Calculated properties

Formula & System & Functional & Si-Cl bond length in the transition state (breaking bond) [Å] & Magnitude of the imaginary vibrational wavenumber at the saddle point, slab kept rigid [1/cm] & Transition-state net Bader charge of the adsorbate [e] & Zero-point energy correction to the forward activation energy [eV] \\
\hline
SiCl$_{2}$* → SiCl* + Cl* on the Si-terminated Mo$_{5}$Si$_{3}$(110) surface & - & rev-vdW-DF2 & 3.04 & 89 & -0.67 & -0.01 \\
SiClN(CH$_{3}$)$_{2}$(ads) → SiN(CH$_{3}$)$_{2}$(ads) + Cl(ads) on Si-terminated RhSi(011) (MnP type, axes b < a < c) & - & rev-vdW-DF2 & 2.50 & 78 & -0.31 & -0.03 \\
the reaction SiCl2* → SiCl* + Cl* on Si-terminated Mo3Si(110) precovered with 4.4 Cl per nm² & 1.35 nm² cell & rev-vdW-DF2 & 3.26 & 72 & -0.56 & -0.02 \\
the reaction SiH3Cl* → SiH3* + Cl* on Si-terminated PtSi(011) (axes b < a < c) precovered with 5.1 F per nm² & 1.58 nm² cell & rev-vdW-DF2 & 2.50 & 198 & -0.01 & -0.01 \\